Calculated properties

rhombohedral HgZn₂S₃ (No. 160) | DFT (r2SCAN) | formation enthalpy: -0.68 eV per atom
tetragonal Li₂AgAsS₄ (No. 121) | DFT (r2SCAN) | formation enthalpy: -0.71 eV per atom
tetragonal TaPd (No. 129) | SCAN | formation enthalpy: -0.39 eV per atom
K5RbAu4BrCl (Imm2) | r²SCAN+D4 (remark: doubtful: it includes the strain energy of another functional's geometry) | formation enthalpy: -0.87 eV per atom
orthorhombic Sc₂AlP (No. 63) | DFT (PBEsol) | formation enthalpy: -0.95 eV per atom
monoclinic HfWMo₂Te₈ (No. 5) | r²SCAN+rVV10 | formation enthalpy: -0.31 eV per atom
rhombohedral CsScSeTe (No. 160) | PET-OMat-S (machine-learned potential) | formation enthalpy: -1.39 eV per atom
InPtAl5 (P4/mmm) | DFT (LDA) | formation enthalpy: -0.26 eV per atom
orthorhombic ordered NbAs₀.₅P₀.₅ (No. 44) | BEEF-vdW | formation enthalpy: -0.80 eV per atom
tetragonal WCu₄ (No. 139) | r²SCAN+SOC | formation enthalpy: 0.17 eV per atom
orthorhombic GeSSe (No. 24) | rSCAN | formation enthalpy: -0.35 eV per atom
tetragonal VNi₂Zn (No. 123) | vdW-DF-cx (remark: doubtful: it includes the strain energy of another functional's geometry) | formation enthalpy: -0.28 eV per atom
Sn3Ge6Si (R3m) | DFT (LDA) (remark: doubtful: it includes the strain energy of another functional's geometry) | formation enthalpy: 0.06 eV per atom
MgHgSe2 (P3m1) | DFT (r2SCAN) | formation enthalpy: -0.85 eV per atom
monoclinic ordered GeSe₀.₇₅S₀.₂₅ (No. 6) | r²SCAN+rVV10 | formation enthalpy: -0.24 eV per atom
tetragonal CaPd₂Ag₄ (No. 139) | hybrid DFT (HSE06) | formation enthalpy: -0.27 eV per atom
trigonal RbLiHgF₆ (No. 149) | DFT (LDA) (remark: doubtful: it includes the strain energy of another functional's geometry) | formation enthalpy: -1.92 eV per atom
trigonal TiV₂MoN₄ (No. 156) | RPA@r²SCAN (remark: doubtful: it includes the strain energy of another functional's geometry) | formation enthalpy: -1.01 eV per atom
tetragonal Mg₂Zr₂Au₂AgZn (No. 115) | DFT (r2SCAN) | formation enthalpy: -0.45 eV per atom
orthorhombic TiRu₅ (No. 65) | r²SCAN+SOC | formation enthalpy: -0.12 eV per atom
rhombohedral ordered CdS₀.₄Se₀.₂Te₀.₄ (No. 160) | DFT (r2SCAN) | formation enthalpy: -0.67 eV per atom
monoclinic Cu₂ScAlCl₈ (No. 5) | PBEsol+D3(BJ)-ATM | formation enthalpy: -1.39 eV per atom
Zr4SiSn (I422) | SCAN (remark: doubtful: it includes the strain energy of another functional's geometry) | formation enthalpy: -0.66 eV per atom
trigonal ordered Cd₀.₁₂₅Mg₀.₈₇₅O (No. 156) | r²SCAN+D3(BJ) | formation enthalpy: -2.67 eV per atom